Calculated properties

PBEsol on r2SCAN+rVV10 geometries run on rock-salt MgO with 1 Ga for Mg and 1 Li for Mg in 16 formula units, lowest arrangement found, stress-free, space group I4/mmm, pseudocubic axes a ≤ b ≤ c (remark: not checked against measurements) finished: average a-axis dynamical effective charge of magnesium = 1.97 e, bb component of the Born effective charge tensor averaged over Mg sites = 1.97 e, mean Born effective charge Z*cc of Mg = 1.96 e, average a-axis dynamical effective charge of lithium = 1.08 e, bb component of the Born effective charge tensor averaged over Li sites = 1.08 e, mean Born effective charge Z*cc of Li = 1.20 e